When the Al(N(CH3)2)F2 adsorbate on the Al-terminated ZrAl3(110) surface (D0₂₃ structure) is calculated with rev-vdW-DF2, the d_min(Al_ads-Al_surf) is 2.84 Å, the d(Al_ads–Zr_surf), shortest is 2.90 Å, the d(N_ads–Al_surf), shortest is 2.01 Å, the d(F_ads–Al_surf), shortest is 1.90 Å, the Al-N bond length of the adsorbed species is 1.97 Å and the C-N bond length of the adsorbed species is 1.48 Å.

We ran rev-vdW-DF2 on Al(CH3)Cl* on Al-terminated Ni2Al3(10-11) and found that its d_min(Al_ads-Al_surf) is 2.56 Å, its d(Cl_ads–Al_surf), shortest is 2.37 Å, its Al-C bond length of the adsorbed species is 1.97 Å, its C-H bond length of the adsorbed species is 1.10 Å and its Al-Cl bond length of the adsorbed species is 2.39 Å.